An O atom (bonded to 2 In and 1 Ga; 3.25 Å from the defect) at an O vacancy holding one H (charge +1; as H on metal; the missing O was bonded to 1 In, 1 Ga and 2 Zn; nearest metals In at 2.0 Å, Zn at 2.3 Å, Zn at 2.4 Å, Ga at 2.7 Å and Zn at 3.5 Å) in amorphous mixed oxide of indium, gallium and zinc in the atomic proportions 1:1:2 was studied in LAK on r2SCAN geometries (remark: such values missed their lab check; a learned potential made the glass; includes a lasting rearrangement of the glass), where its ¹⁷O QCC (C_Q) equals -3.69 MHz.
Within r²SCAN, an O atom (bonded to 3 In and 1 Zn; 3.22 Å from the defect) at an O vacancy (charge +2; the missing O was bonded to 3 In and 1 Zn; nearest metals Zn at 2.1 Å, In at 2.4 Å, In at 2.6 Å, In at 2.7 Å and Zn at 2.8 Å) in non-crystalline In-Zn oxide of metal composition In:Zn = 1:1 (remark: such values missed their lab check; a learned potential made the glass) is found to have a ¹⁷O QCC (C_Q) of -2.13 MHz and a quadrupolar asymmetry parameter η_Q of 0.76.
An O atom (bonded to 1 In, 1 Ga and 1 Zn; 2.91 Å from the defect) at interstitial H (charge -1; as H on metal; nearest metals Zn at 1.7 Å, In at 2.0 Å, Ga at 2.4 Å, Zn at 3.0 Å and Ga at 3.1 Å) in amorphous InGaZnO4 (cooled at 3 K/ps) was studied in LAK on r2SCAN geometries (remark: such values missed their lab check; a learned potential made the glass; usually not the lowest form at this charge), where its ¹⁷O QCC (C_Q) equals 4.97 MHz.
An O atom (neighbours Ga at 2.02 Å (which has 5 O), In at 2.07 Å (5 O), In at 2.11 Å (5 O), Ga at 2.20 Å (5 O); 2.73 Å from the defect) at an O vacancy (charge 0; the missing O was bonded to 2 In and 2 Ga; nearest metals Ga at 1.5 Å, In at 1.9 Å, In at 2.3 Å, Ga at 2.5 Å and Ga at 3.4 Å) in amorphous In-Ga oxide (In:Ga = 1:2) was studied in LAK on r2SCAN geometries (remark: such values missed their lab check; a learned potential made the glass), where its ¹⁷O QCC (C_Q) equals 2.51 MHz and its quadrupolar asymmetry parameter η_Q equals 0.50.
Within LAK on r2SCAN geometries, an O atom (bonded to 1 In, 1 Ga and 1 Zn; 3.45 Å from the defect) at interstitial H (charge -1; as H on metal; nearest metals Ga at 1.5 Å, Zn at 2.5 Å, In at 2.5 Å, Ga at 3.0 Å and Zn at 3.4 Å) in amorphous mixed oxide of indium, gallium and zinc in the atomic proportions 1:3:2 (remark: such values missed their lab check; a learned potential made the glass; usually not the lowest form at this charge) is found to have a ¹⁷O QCC (C_Q) of 5.23 MHz.
Within r²SCAN, an O atom (bonded to 3 Ga at 1.85 to 1.97 Å) in non-crystalline Ga-Zn oxide of metal composition Ga:Zn = 2:1 (defect-free, quenched sample 2) (remark: such values missed their lab check; a learned potential made the glass) is found to have a ¹⁷O QCC (C_Q) of 5.13 MHz and a quadrupolar asymmetry parameter η_Q of 0.55.
An O atom (bonded to 2 In and 1 Ga at 1.79 to 2.16 Å) in amorphous mixed oxide of indium, gallium and zinc in the atomic proportions 4:2:3 (defect-free, quenched sample 1) was studied in r2SCAN with semicore states (remark: such values missed their lab check; a learned potential made the glass; the sign means little, as η is near 1), where its ¹⁷O QCC (C_Q) equals -3.25 MHz.
An O atom (bonded to 4 In; 3.28 Å from the defect) at an O vacancy (charge 0; the missing O was bonded to 3 In; nearest metals In at 1.5 Å, In at 1.9 Å, In at 2.6 Å, In at 3.0 Å and In at 3.5 Å) in amorphous mixed oxide of indium, gallium and zinc in the atomic proportions 10:1:1 was studied in LAK on r2SCAN geometries (remark: such values missed their lab check; a learned potential made the glass), where its ¹⁷O QCC (C_Q) equals 2.98 MHz.
Within LAK on r2SCAN geometries, an O atom (bonded to 2 In, 1 Ga and 1 Zn at 1.87 to 2.61 Å) in amorphous mixed oxide of indium, gallium and zinc in the atomic proportions 2:2:1 (defect-free, quenched sample 8) (remark: such values missed their lab check; a learned potential made the glass) is found to have a ¹⁷O QCC (C_Q) of -2.63 MHz.
Within HSE06 on r2SCAN geometries, an O atom (bonded to 1 Ga and 2 Zn at 1.80 to 1.91 Å) in non-crystalline Ga-Zn oxide of metal composition Ga:Zn = 1:5 (defect-free, quenched sample 1) (remark: such values missed their lab check; a learned potential made the glass; the sign means little, as η is near 1) is found to have a ¹⁷O QCC (C_Q) of -2.62 MHz.
An O atom (bonded to 3 In and 1 Ga; 3.10 Å from the defect) at an O vacancy holding two H (charge 0; as two H on metals; the missing O was bonded to 2 In, 1 Ga and 1 Zn; nearest metals Ga at 2.0 Å, In at 2.4 Å, Zn at 2.4 Å, In at 2.5 Å and In at 3.2 Å) in amorphous In-Ga-Zn oxide (In:Ga:Zn = 4:1:1) was studied in HSE06 on r2SCAN geometries (remark: such values missed their lab check; a learned potential made the glass), where its ¹⁷O QCC (C_Q) equals 3.47 MHz.
Within HSE06 on r2SCAN geometries, an O atom (bonded to 2 In, 1 Ga and 1 Zn; 3.80 Å from the defect) at interstitial H (charge -1; as H on metal; nearest metals In at 2.1 Å, In at 2.2 Å, In at 2.2 Å, In at 2.9 Å and Zn at 2.9 Å) in amorphous mixed oxide of indium, gallium and zinc in the atomic proportions 5:1:6 (remark: such values missed their lab check; a learned potential made the glass; usually not the lowest form at this charge) is found to have a ¹⁷O QCC (C_Q) of 1.25 MHz.